Calculated properties

harmonic transition-state theory on RPBE//rev-vdW-DF2 gives Rh(CH2CHCH2)(CO)2* → Rh(CH2CHCH2)(CO)* + CO* on CH2CHCH2-precovered Rh(211) (1.9 CH2CHCH2/nm²) (1.07 nm² surface supercell) (remark: the layer rearranges into a higher form than its reference, and a lower one may exist; may be too fast, as any rise to the separated fragments isn't counted) a log10 of the forward rate constant in s⁻¹ (200 °C) of 11.0, a log10 of the forward rate constant in s⁻¹ (300 °C) of 11.4, a log10 of the forward rate constant in s⁻¹ (400 °C) of 11.7 and a log10 of the reaction probability per collision from the gas (300 °C, if the layer doesn't block it) of -0.1. r2SCAN meta-GGA predicts that a vacancy on the oxygen sublattice complexed with substitutional calcium on the zirconium site in m-zirconium dioxide (charge -2, on the O site with 3 Zr at 2.05 to 2.16 Å, atom: Zr with 6 O at 2.05 to 2.33 Å, 2.0 Å from the defect) (remark: the vacancy's electrons may be shared out unevenly) has a Bader charge of Zr (ground state) of 2.07 e and a change in the Bader charge of Zr (from the perfect crystal) of -0.59 e. HSE06 hybrid DFT predicts that O interstitial near the amorphous La2O3/amorphous SiO2 interface (z = 5.3 Å into a-La2O3 (z = 0 at interface 1), bonding neighbors: q = +2, 3 La + 1 O, and q = -2, 4 La) (remark: one site in one model; this method missed its lab check) has an isotropic O-17 hyperfine coupling of the atom with the most spin (charge state +1) of -80.6 MHz. PBEsol + Landauer transport gives the WC (31-43) twin (remark: the same calculation in r2SCAN missed its lab check on pure metals' clean boundaries) a specific resistance of 9.06 fΩ m², a mean electron reflection probability of 73.5 % and a Landauer conductance per area of 0.08113 ×10¹⁵ S/m². r2SCAN meta-GGA predicts that an O atom (bonded to 1 Ga and 2 Zn; 2.57 Å from the defect) at interstitial H (charge -1; as H on metal; nearest metals Zn at 1.6 Å, Zn at 1.6 Å, Zn at 2.8 Å, Zn at 2.9 Å and Zn at 3.2 Å) in non-crystalline Ga-Zn oxide of metal composition Ga:Zn = 1:5 (remark: such values missed their lab check; a learned potential made the glass; usually not the lowest form at this charge; includes a lasting rearrangement of the glass) has a quadrupole coupling C_Q of ¹⁷O of 4.72 MHz and a field-gradient asymmetry η of 0.37. HSE06 on r2SCAN geometries predicts that an In atom (bonded to 5 O; 3.78 Å from the defect) at interstitial H (charge -1; as H on metal; nearest metals In at 1.7 Å, Ga at 2.7 Å, In at 2.8 Å, Ga at 2.8 Å and Ga at 3.4 Å) in non-crystalline In-Ga oxide of metal composition In:Ga = 1:1 (remark: such values missed their lab check, which had only other elements; a learned potential made the glass; usually not the lowest form at this charge) has a quadrupole coupling C_Q of ¹¹⁵In of 150 MHz. B3LYP-D4/C-PCM gives the aqueous oxidation of the Si-H bond of Si(SiH3)3-H (a cluster model of silicon) by HO2⁻ (2 further explicit waters, etchant at 1 mol/L, multistep oxidation) (remark: this method missed its lab check) a Gibbs energy rise at 25 °C (between the two points that set ωB97M-V's barrier) of 89.2 kJ/mol. r2SCAN meta-GGA predicts that a free-standing 3.01 nm thick (0001) film of Ti (titanium) (P6_3/mmc, no. 194) (13 atomic layers thick, [11-20] transport direction, T = 300 K) (remark: not checked against measurements; magnetic here, unlike the bulk, perhaps spuriously; functionals differ widely on its moments) has a ballistic conductance per width of 22.5 G₀/nm, a ballistic conductance per cross-sectional area of 0.578 ×10¹⁵ S/m², a ratio to the bulk's ballistic conductance per area of 0.944, a ratio to the bulk's conductivity (at the same constant relaxation time) of 0.874 and a share of the ballistic conductance in the majority spin channel of 54 %.